Calculated properties

| Crystal | Symmetry | Case | Theory | Frequency of the lowest Γ-point optical mode (negative values denote imaginary frequencies) [cm^-1] |
|---|---|---|---|---|
| tetragonal Ba2RuTaO6 | P4/mmm | - | MACE-MPA-0 (machine-learned potential) | 87.10 |
| Heusler TiCo2Mn | Fm-3m | - | DFT-PBE | 213.1 |
| cubic NbCo3 | Pm-3m | on the lattice of NbIr3 | PET-OMat-S (machine-learned potential) | 111.3 |
| hexagonal close-packed Cd | - | -2% biaxial strain in the (0001) plane | DFT-PBE | 30.52 |
| monoclinic TaNbN2 | C2 | - | PET-OMat-S+D3(BJ) (machine-learned potential) | 165.4 |
| hexagonal Sc2ZnSiO6 | P-6m2 | - | rigid-ion Morse (force field) | -66.13 |
| Sr2Ca2Bi2O | Imm2 | - | DFT-PBEsol | 48.81 |
| SnCdTe2 | P4/mmm | - | DFT-PBEsol | 28.31 |